Calculated properties

- Rb₂BaO₂ in C2/m, Cl on the O site, substitution level 1/14: vdW-DF-cx (remark: doubtful) net magnetic moment of the simulation cell (spin only) 0.000 Bohr magnetons, maximum spin magnetic moment on a single atom 0.000 Bohr magnetons